Calculated properties

compound & space group & case & theory & volume [Å³ per atom] \\
\hline
rhombohedral AlInMgO$_4$ & R3m, #160 & [0001] axis strained uniaxially by -1% & MACE-MPA-0 (machine-learned potential) & 11 \\